crystal & case & method & Δz of GeF at 147.75 fs [angstrom] & Δz of GeF at 177.17 fs [angstrom] \\
\hline
surface formed when 12.5 F atoms per nm² are added to clean Ge(100) with p(2×2) dimer buckling & recoil ejection of GeF from the surface, Ge at z_top − 1.73 Å (z_top = highest atom), GeF kicked as one unit along the outward normal, bonded to the surface via 2 Ge-Ge and 2 Ge-F, A = 1.28 nm², T = 0 K, 5.754 eV recoil, single trajectory & r2SCAN molecular dynamics & 3.51 & 4.03 \\